Q: What does r2SCAN+rVV10 give for monoclinic AuAlSe<sub>2</sub> (C2)?
A: The monolayer electron affinity is 3.25 eV, the geometric thickness of one layer (without vdW radii) is 5.49 Å, the d<sub>interlayer</sub> (bulk) is 7.49 Å and the shortest interlayer contact is 3.59 Å.

Q: What does HSE06 give for an Al–vacancy defect pair (AlZn–VSe) in zinc blende ZnSe (remark: the host may rearrange around Al_Zn–v_Se(-1))?
A: The pairing energy for Fermi level at the conduction band minimum (positive means attraction) is 0.82 eV.

Task: estimate the r2SCAN with HSE06 band edges result for P vacancy in Ag3Sn2Si3P6 (I-43m).
Answer: number of unpaired electrons in the -1 charge state 0.00, number of unpaired electrons in the -2 charge state 1 and number of unpaired electrons in the -3 charge state 0.00

Task: estimate the r2SCAN result for a (1 0 0)-oriented tetragonal LuTiSi surface (P4/nmm) (top layer LuTiSi, then LuTiSi).
Answer: out-of-plane displacement of outer lutetium atoms (positive away from the slab centre) -0.05 Å, out-of-plane displacement of outer titanium atoms (positive away from the slab centre) -0.05 Å and out-of-plane displacement of outer silicon atoms (positive away from the slab centre) -0.13 Å

Q: What does r2SCAN with HSE06 band edges give for Li substituting for Zn (LiZn) in monoclinic Zn<sub>3</sub>SeS<sub>2</sub> (Cc) (Wyck. 4a, frac. coords. 0.02 0.24 0.5)?
A: The acceptor ionization energy (−/0) is 0.10 eV and the transition level ε(−/0) measured down from the CBM is 2.89 eV.

Task: estimate the r2SCAN with HSE06 band edges result for a Sc vacancy defect (VSc) in monoclinic SrSc<sub>2</sub>F<sub>8</sub> (C2/m) (remark: further charges may be stable).
Answer: emission bandwidth at 300 K for electron capture by a center of charge -2 0.91 eV

Task: estimate the r2SCAN+rVV10 result for a (1 0 0)-oriented cubic Cs<sub>3</sub>BiO<sub>3</sub> surface (P2<sub>1</sub>3) (top layer Cs<sub>2</sub>O, then O).
Answer: out-of-plane displacement of outer oxygen atoms (positive away from the slab centre) -0.14 Å and out-of-plane displacement of outer cesium atoms (positive away from the slab centre) 0.03 Å

Task: estimate the r2SCAN result for a (10-11)-oriented hexagonal Ti<sub>5</sub>Ga<sub>4</sub> surface (P6<sub>3</sub>/mcm) (top layer Ti, then Ga and Ti).
Answer: workfunction 4.05 eV

Task: estimate the r2SCAN result for a neutral Cu vacancy defect (VCu) in cubic ScCu<sub>4</sub>Sn (F-43m) (Cu-rich).
Answer: unrelaxed defect formation energy 0.50 eV and Δμ<sub>tot</sub> 0.0 μB

Task: estimate the r2SCAN with HSE06 band edges result for Be substituting for Al (BeAl) in MgAl<sub>2</sub>O<sub>4</sub> spinel.
Answer: zero-phonon energy for electron capture at a centre of charge 0 4.84 eV, relaxation energy E<sub>rel</sub> (electron capture, initial charge 0) 1.35 eV, mean phonon energy of the q → q − 1 electron-capture transition with q = 0 77 meV, HR factor S, lower limit (e⁻ capture, charge state 0) 17.5, classical barrier for electron capture by multiphonon emission at a center of charge 0 2.26 eV and emission peak energy for radiative electron capture in charge state 0 3.49 eV

Q: What does r2SCAN give for the (20-1) surface of Ba3V4O13 (C2/c) (ending in O over O and VO3)?
A: The occupied surface-state energy referenced to the valence band top is 0.41 eV and the directionally averaged tensile surface stress is 0.8 N/m.

Q: What does HSE06 give for the (11-20) surface of BiZn2SbO6 (R3) (ending in 2 O over O and BiZn2Sb, from the bulk band edges)?
A: The CBM depth below vacuum is 3.71 eV.

Q: What does r2SCAN+rVV10 with HSE06 band edges give for N substituting for S (NS) in orthorhombic Bi<sub>3</sub>GaS<sub>6</sub> (Cmc2<sub>1</sub>) (Wyckoff site 8b, x = 0.16, y = 0.24, z = 0.78, growth conditions minimizing the defect formation energy)?
A: The formation energy (charge +3, Fermi level at VBM) is 1.44 eV, the formation energy (charge +2, Fermi level at VBM) is 1.62 eV, the formation energy (charge +1, Fermi level at VBM) is 2.03 eV and the formation energy (charge -1, Fermi level at VBM) is 3.79 eV.

Q: What does r2SCAN give for a (1 0 0)-oriented orthorhombic RbCuO<sub>2</sub> surface (Cmcm) (top layer RbCuO<sub>2</sub>, then RbCuO<sub>2</sub>, from the bulk band edges)?
A: The E<sub>vac</sub> − E<sub>VBM</sub> is 4.19 eV.

Task: estimate the PBE0 result for Ca on Hf's site in monoclinic HfO2 (P21/c) (remark: the host may rearrange around Ca_Hf(0)).
Answer: metastable acceptor ionization energy (−/0) 1.93 eV

Q: What does r2SCAN+rVV10 with HSE06 band edges give for a Se vacancy defect (VSe) in tetragonal Zn<sub>2</sub>TeSe (I-42d) (remark: further charges may be stable)?
A: The transition level ε(0/2+) measured from the VBM is 0.90 eV, the transition level ε(0/2+) measured down from the CBM is 1.39 eV, the transition level ε(2−/0) measured from the VBM is 1.70 eV and the transition level ε(2−/0) measured down from the CBM is 0.59 eV.